First-principles data

Formula & Space group & Method & Remark & Mixing enthalpy with respect to I4/m Sr$_2$TiPtO$_6$ and I4/m Ca$_2$TiPtO$_6$ [meV atom⁻¹] \\
\hline
SrCaTiPtO6 & I-4 & MACE-MPA-0 (machine-learned potential) & doubtful: the cell and its end members may not have kept one structure & 3.829 \\